DFT results

| formula | space group | system | method | theoretical max. energy gap near EF [eV] | theoretical ε(lowest unoccupied) − ε(highest occupied) [eV] |
|---|---|---|---|---|---|
| trigonal GaAl₂As₂Sb | P3m1 | neutral gallium-on-aluminum antisite (next to 1 As and 3 Sb), supercell of 24 atoms | PBE0 | 1.459 | 1.459 |